According to DFT-PBEsol, ScRh₄Ga₃ (R3̄m, #166) has a volume of 14.0 Å³/atom.
At the MACE-MPA-0 (machine-learned potential) level, Sc₆Mn₃AlGa₂C₃ (C2/m, #12) (-2.4% [100] uniaxial strain) shows an energy relative to the unstrained structure of 3.865 meV atom⁻¹ and a longitudinal stress in uniaxial tension (+) or compression (−) of -3.380 GPa.
According to DFT (r2SCAN), MnAg5 (Cmmm) has a DOS within ~0.2 eV of EF of 0.322 states/eV per atom, a spin polarization around the Fermi energy of -17.56 % and a maximum atom-resolved spin moment of 4.466 μ_B.
According to MACE-MPA-0 (machine-learned potential), Zn₃Al₂Se₆ (R3, #146) (remark: without LO-TO splitting) has a highest Γ-point phonon frequency of 341 1/cm.